Task: estimate the B3LYP-D4/C-PCM result for the second transition state in the aqueous cleavage of the Si-O bond of Si(OH)2-O in the ring Si(OH)2O(SiH2O)4 (a cluster model of SiO2) by water (3 further explicit waters, in pure water, associative path; at this point: 2 H transfers).
Answer: distance between the central Si and the leaving O 1.786 angstrom and imaginary frequency (absolute value) 573 cm-1

Q: What does r2SCAN on PBEsol geometries give for Si substituting for Mo at a ⟨100⟩ edge dislocation in cubic Mo (molybdenum) (Im-3m) (b = ⟨100⟩, line direction ⟨011⟩, slip plane (011), defect spacing of 8.9 Å along the line) (remark: this method missed its lab check in other metals)?
A: The defect–dislocation binding energy, positive for attraction is 1.88 eV.

Task: estimate the RPBE on r2SCAN+rVV10 geometries result for a short-circuited Ir(111)/HfO2(001)/Ir(111) capacitor with a polar Pca2_1 film (8-cation-layer monodomain film, abrupt interfaces, face-centered cubic iridium strained to match, cubic fluorite as the polarization reference) (remark: the same calculation in HSE06 missed its lab check; the electrode is strained by up to 6.4%).
Answer: electron barrier Φ_e at the interface with negative bound polarization charge 2.66 eV, electron Schottky barrier height with polarization pointing toward the interface 2.72 eV, hole Schottky barrier height with polarization pointing away from the interface 1.91 eV and hole barrier Φ_h at the interface with positive bound polarization charge 1.85 eV

Task: estimate the HSE06 (relaxed in HSE06) result for the N_O defect in amorphous In2O3 (on a threefold O site with In neighbors at 2.04, 2.05 and 2.10 Å in the pristine host, Fermi energy at the conduction band edge, with respect to ½N2 and ½O2) (remark: a learned potential made the glass; not checked against measurements, and a related check on crystals missed; one site in one model; may include the glass's own relaxation).
Answer: formation energy at charge +1 4.38 eV, formation energy at charge 0 4.55 eV and formation energy at charge -1 4.14 eV

Task: estimate the dielectric-dependent range-separated hybrid r2SCAN result for Cl on Se's site in free-standing monolayer 1T-HfSe2 (remark: a shallow level, mostly set by the cell's size; depends on the cell's size; such values missed their lab check).
Answer: (+1/0) CTL above the VBM 1.49 eV, (+1/0) CTL below the CBM 0.56 eV and Fermi-level position of the +1/0 charge-state transition, with the vacuum level as zero -5.00 eV

Task: estimate the ωB97M-V//ωB97X-D3(BJ) result for gaseous TaI4⁻ (anion of: tantalum tetraiodide).
Answer: ground-state spin multiplicity (2S + 1) 3

Task: estimate the RPBE-D3//r2SCAN+rVV10 result for H2O adsorbed on H-terminated 4H-SiC(0001), with one H on each top Si atom (adsorbed as the whole molecule, 1.02 per square nanometre) (remark: not checked against measurements).
Answer: adsorption energy (negative if bound) -0.11 eV

Q: What does r2SCAN meta-GGA give for a single Zr self-diffusion hop by the vacancy mechanism in orthorhombic ZrSi2 (zirconium disilicide) (Cmcm) (migration path of 3.67 Å, initial-to-final site vector (0, 0, -1) in crystal coordinates) (remark: not checked against measurements)?
A: The migration barrier is 5.24 eV.

Q: What does r2SCAN on r2SCAN+rVV10 geometries give for a surface Cu atom (bonded to 9 Cu, and to Si of the adsorbate; level with the adsorbate-free surface's top heavy atom; Cu-Cu 2.48 to 2.55 Å, Cu-adsorbate Si 2.26 Å) beside reacted Si(nPr)Cl3 (split into C3H7Cl2Si (on Cu) and Cl (on Cu)) on bare Cu(111) (coverage 1.14 per nm²) (remark: other products may be lower)?
A: The ground-state QTAIM charge of Cu is -0.20 e and the Cu Bader charge (core-hole state, incl. hole charge) is 0.34 e.

Q: What does a collision-limit estimate on ωB97M(2)//PBE0-D3(BJ) give for the gas-phase reaction GaMe2(OH) → GaMe2 + OH (remark: not checked against measurements)?
A: The upper-bound log10 k(p→∞) at 200 °C, with k in s⁻¹ is -33.3, the upper-bound log10 k(p→∞) at 300 °C, with k in s⁻¹ is -24.4 and the upper-bound log10 k(p→∞) at 400 °C, with k in s⁻¹ is -18.2.

Task: estimate the transition-state theory on r2SCAN+rVV10 result for the reaction N-AlEt2* + N2H4 → N-AlEt(NHNH2)* + C2H6 (co-reactant's ligand exchange; following N-H* + AlEt3 → N-AlEt2* + C2H6; the grafted Al is bonded to one N and one NH2 of the surface) on AlN(10-10), with one NH2 on each top Al and one H on each top N (0.93 nm² cell) (remark: this method missed its lab check on barriers).
Answer: log10 k (s⁻¹) for barrier crossing from the adsorbed state, 100 °C -4.7, log10 k (s⁻¹) for barrier crossing from the adsorbed state, 200 °C -1.1, log10 k (s⁻¹) for barrier crossing from the adsorbed state, 300 °C 1.2 and log10 k (s⁻¹) for barrier crossing from the adsorbed state, 400 °C 2.9

Task: estimate the scalar-relativistic r2SCAN result for an isolated pair of neutral V and Xe atoms (lowest electronic state found, classical scattering by the repulsive part of the potential, V striking Xe at rest, by laboratory energy) (remark: not checked against measurements).
Answer: stopping cross section due to elastic nuclear collisions at 139 eV 271 eV Å², stopping cross section due to elastic nuclear collisions at 416 eV 492 eV Å², stopping cross section due to elastic nuclear collisions at 1388 eV 838 eV Å² and stopping cross section due to elastic nuclear collisions at 4164 eV 1300 eV Å²